DFT results

compound, symmetry, case, theory, mean isomer shift against Ru metal [mm/s]
Nb4MnRu3, #123, 99Ru Mössbauer spectrum, r2SCAN meta-GGA, 0.05
YRuIn, #189, 99Ru Mössbauer spectrum, r2SCAN meta-GGA, -0.19
NbRu3Ga2, #123, 99Ru Mössbauer spectrum, r2SCAN meta-GGA, -0.39
Ta2Ru3Rh3, #47, 99Ru Mössbauer spectrum, r2SCAN meta-GGA, -0.02
Y2CoRu3Si4, #115, 99Ru Mössbauer spectrum, r2SCAN meta-GGA, -0.24
BaMn2Ru4O11, #15, 99Ru Mössbauer spectrum, r2SCAN meta-GGA, -0.41
HfRu5Ga4, #123, 99Ru Mössbauer spectrum, r2SCAN meta-GGA, -0.50
Ba4YbRu3O12, #8, 99Ru Mössbauer spectrum, r2SCAN meta-GGA, -0.11
BaRu3Sn6, #63, 99Ru Mössbauer spectrum, r2SCAN meta-GGA, -0.59
Ru3Rh5, #25, 99Ru Mössbauer spectrum, r2SCAN meta-GGA, -0.01
ScHf3Ru4, #47, 99Ru Mössbauer spectrum, r2SCAN meta-GGA, -0.10
LaMgRu, #189, 99Ru Mössbauer spectrum, r2SCAN meta-GGA, -0.02
Ti3Ru4Ga, #47, 99Ru Mössbauer spectrum, r2SCAN meta-GGA, -0.14
Hf2Ru5ZnB2, P4/mbm, 99Ru Mössbauer spectrum, r2SCAN meta-GGA, -0.23
U2Ru3Si5, #15, 99Ru Mössbauer spectrum, r2SCAN meta-GGA, -0.20
LaRu2, #194, 99Ru Mössbauer spectrum, r2SCAN meta-GGA, 0.09
ordered W0.5Mo0.5Ru3, #187, 99Ru Mössbauer spectrum, r2SCAN meta-GGA, 0.05
Sc6Ru5As, #71, 99Ru Mössbauer spectrum, r2SCAN meta-GGA, -0.11
ScRuGe2, Pbam, 99Ru Mössbauer spectrum, r2SCAN meta-GGA, -0.42
GdRuO4, P-1, 99Ru Mössbauer spectrum, r2SCAN meta-GGA, 0.04
Zr3NbRu4, #47, 99Ru Mössbauer spectrum, r2SCAN meta-GGA, -0.03
TaRuTe4, #31, 99Ru Mössbauer spectrum, r²SCAN+rVV10, -0.51
Sc2TiRu3, #123, 99Ru Mössbauer spectrum, r2SCAN meta-GGA, -0.06
Ta5Ru6Rh, #71, 99Ru Mössbauer spectrum, r2SCAN meta-GGA, -0.05